Computed values

Calculations on Y3LuO8 (Cm) with PBEsol0+SOC (remark: doubtful: it includes the strain energy of another functional's geometry) yield an energy relative to the composition-weighted average of YO2 and LuO2 in their C2/m forms of 2.007 meV atom⁻¹.